Computed values

Within r2SCAN's bands fitted to HSE06's (with spin-orbit coupling), HgCd2SeS2 in Cmc21 is found to have an Eg used (HSE06+SOC) of 1.34 eV.